Crystal & Case & Method & Remark & Result \\
\hline
Si in place of one Ti atom 5.1 Å below the Si/Ti-terminated TiSi(210) surface & axes b < c < a & BEEF-vdW on rescaled rev-vdW-DF2 geometries & the same calculation in rev-vdW-DF2 missed its lab check on pure metals & substitution energy (Si taken from solid Si, Ti returned to solid Ti) 3.93 eV \\
bare Co(0001) & surface Co atom (bonded to 9 Co, and to N and 2 Si of the adsorbate; level with the adsorbate-free surface's top heavy atom) beside intact adsorbed trisilylamine, coverage 1.19 per nm² & r2SCAN ΔSCF on r2SCAN+rVV10 geometries & its lab check passed, but had no case like this; its calibration, in a metal, may not carry over; at best metastable, as a reacted form is lower; about the mean of a spin-split line & core-level Co 2p3/2 binding energy (from the Fermi level, calibrated to one measured line) 778.46 eV \\
amorphous In-Ga-Zn-O (In:Ga:Zn = 1:1:4) & O atom (bonded to 1 Ga and 2 Zn at 1.79 to 1.95 Å), melt-quench model no. 6, without defects & LAK on r2SCAN geometries & such values missed their lab check; a learned potential made the glass & quadrupole coupling C_Q of ¹⁷O 4.56 MHz \\
gaseous GaH2(NEt2) & name: (diethylamido)dihydridogallium & G0W0@ωB97X-D3(BJ)//ωB97X-D3(BJ) & not checked against measurements & binding energy of occupied level 14 (counted from the highest, with levels of like energy grouped) 20.8 eV; binding energy of occupied level 15 (counted from the highest, with levels of like energy grouped) 22.8 eV; binding energy of occupied level 16 (counted from the highest, with levels of like energy grouped) 24.2 eV; binding energy of occupied level 17 (counted from the highest, with levels of like energy grouped) 25.8 eV; binding energy of occupied level 18 (counted from the highest, with levels of like energy grouped) 27.5 eV \\
unpassivated GaAs(110) surface & etch step ClF3(g) → ClF (on 1 As) + 2 F (each on 1 Ga) (ClF3 breaking its Cl-F bond), A_cell = 1.35 nm² & r2SCAN+rVV10 & its k-points omit Γ, so the gap may be too wide & highest occupied level of the slab (before the step, relative to vacuum) -5.54 eV; lowest unoccupied level of the slab (before the step, relative to vacuum) -3.86 eV \\
gas-phase oxidative addition of GeH4 to Rh(acac)(CO) to give RhH(GeH3)(acac)(CO) & acac: acetylacetonate & PW6B95-D3(BJ)//ωB97X-D3(BJ) & the same calculation in ωB97M-V missed its lab check on transition metals' reaction enthalpies & reaction enthalpy at 298 K -147.3 kJ/mol \\
reaction Ru(EtCp)2* → Ru(EtCp)* + (EtCp)* on Al-terminated RuAl(100) precovered with 4.3 C2H5 per nm² & slab cell with a surface area of 1.61 nm² & harmonic transition-state theory on r2SCAN+rVV10//rev-vdW-DF2 & the same calculation in rev-vdW-DF2 missed its lab check on clean surfaces' barriers; the saddle has no imaginary mode on a rigid slab; DFT didn't follow the whole path; may be too fast, as any rise to the separated fragments isn't counted & log10 of the forward rate constant in s⁻¹ (200 °C) -15.0; log10 of the forward rate constant in s⁻¹ (300 °C) -10.1; log10 of the forward rate constant in s⁻¹ (400 °C) -6.7; log10 of the reaction probability per collision from the gas (300 °C, if the layer doesn't block it) -22.3 \\
surface reaction Al(CH3)2Cl(a) → Al(CH3)2(a) + Cl(a) on the Al termination of θ-CuAl2(001) in the presence of preadsorbed I (6.8 atoms per nm²) & slab cell with a surface area of 1.46 nm² & r2SCAN+rVV10//rev-vdW-DF2 & the same calculation in rev-vdW-DF2 missed its lab check on clean surfaces' barriers; the saddle has no imaginary mode on a rigid slab; the surface itself rearranges; any barrier to entering the layer is left out & energy of the transition state relative to the gas-phase reactant 0.16 eV \\